Calculated properties

TiW2NiSi4 (Pm) by GAM (remark: doubtful: it includes the strain energy of another functional's geometry) => ΔEf -0.60 eV per atom
RhPd4Zn5 (P4/mmm) by PBEsol => ΔEf -0.54 eV per atom
CdPb5Se3Te3 (P3m1) by MACE-MPA-0 (machine-learned potential) => ΔEf -0.47 eV per atom
thallium rubidium lithium telluride (TlRbLi2Te2) (P4mm) by MACE-MPA-0 (machine-learned potential) => ΔEf -0.88 eV per atom
WRhNi2 intermetallic (P4/mmm) by PBEsol => ΔEf -0.05 eV per atom
iron molybdenum selenide (FeMoSe4) (P2/c) by r2SCAN => ΔEf -0.28 eV per atom
Zn5Sc3 intermetallic (Cmmm) by HSE06 => ΔEf -0.33 eV per atom
iron indium nitride (Fe6In2N) (P4/mmm) by r2SCAN (remark: doubtful) => ΔEf 0.06 eV per atom
GeC2N2Se2 (P-1) by r2SCAN+rVV10 => ΔEf 0.31 eV per atom
Sr3SiS (Pm-3m) by RPA@r2SCAN => ΔEf -0.91 eV per atom
lutetium tantalum selenide (LuTaSe4) (P2/c) by PBEsol => ΔEf -1.03 eV per atom
vanadium molybdenum zirconium nitride (V2MoZrN4) (P-6m2) by LDA (remark: doubtful: it includes the strain energy of another functional's geometry) => ΔEf -1.36 eV per atom
La2GeBr2 (R-3m) by optB88-vdW => ΔEf -1.74 eV per atom
CdGa4Sb4Se (R3m) by HSE06 => ΔEf -0.34 eV per atom
AgCuPdSn (Pmmm) by PBEsol => ΔEf -0.18 eV per atom
magnesium cadmium platinum silicide (MgCdPt3Si) (R3m) by PET-OMAD-S (machine-learned potential) => ΔEf -0.66 eV per atom
lead cadmium selenide (Pb3Cd2Se5) (R-3m) by MACE-MPA-0 (machine-learned potential) => ΔEf -0.53 eV per atom
CrPt12 (Im-3) by SevenNet-l3i5 (machine-learned potential) (remark: not the ground state) => ΔEf -0.06 eV per atom
LiTaTe2 (P63/mmc) by optB88-vdW => ΔEf -0.56 eV per atom
CsNa2As (Pmmn) by AM05 => ΔEf -0.42 eV per atom
GaSbSe2Te (P3m1) by rev-vdW-DF2 => ΔEf -0.28 eV per atom
C15 Ni2Zr by r2SCAN => ΔEf -0.39 eV per atom
LuZn2 intermetallic (P6/mmm) by PBEsol => ΔEf -0.37 eV per atom
cobalt niobium germanide (Co2NbGe2) (I4/mmm) by RPA@r2SCAN => ΔEf -0.14 eV per atom
BiCa8PTe4Br2 (C222) by PBEsol => ΔEf -1.55 eV per atom
Pt2Pd2Ni5 intermetallic (C2/m) by MACE-MPA-0 (machine-learned potential) => ΔEf -0.03 eV per atom
manganese gallium silicide (Mn2Ga2Si) (P-3m1), ferromagnetic by LDA (remark: doubtful: it includes the strain energy of another functional's geometry) => ΔEf -0.18 eV per atom
NbWRh6 intermetallic (P-3m1) by PBEsol => ΔEf -0.43 eV per atom
ZrPtIn (P-62m) by PBEsol => ΔEf -0.83 eV per atom
Sn4PbS2Te3 (I4/mmm) by BEEF-vdW (remark: doubtful: it includes the strain energy of another functional's geometry) => ΔEf -0.32 eV per atom
ordered ScTe0.5Se0.5 (R3m), 55% unlike-species pairs, R3m ordering by r2SCAN => ΔEf -1.55 eV per atom
tantalum tungsten platinum sulfide (TaWPtS6) (Cm) by rev-vdW-DF2 => ΔEf -0.76 eV per atom